DFT results

With r²SCAN, we obtain for a Ga atom (bonded to 4 O; 3.80 Å from the defect) at interstitial H (charge -1; as H on metal; nearest metals Zn at 1.7 Å, Zn at 1.8 Å, In at 3.1 Å, In at 3.4 Å and Zn at 3.7 Å) in a-InGaZnO4 (low density, 5.24 g/cc) (remark: not checked against measurements; a learned potential made the glass; the structure isn't a minimum in HSE06; usually not the lowest form at this charge; includes a lasting rearrangement of the glass; without the cell's charged background, about 0.2 eV higher per unit of positive charge; with the core hole its sign may differ) an initial-state Ga 1s core-level binding energy shift relative to the Ga average in the defect-free film of -0.11 eV and an initial-state Ga 1s core-level shift (CLS) from the same atom's binding energy in the pristine structure of -0.10 eV.